First-principles data

CaSiB2O6 (P1)
functional: r2SCAN meta-GGA
ΔH$_f$: -2.88 eV per atom

Li2Zn(CO3)2 (P-1)
functional: r2SCAN+rVV10
ΔH$_f$: -1.84 eV per atom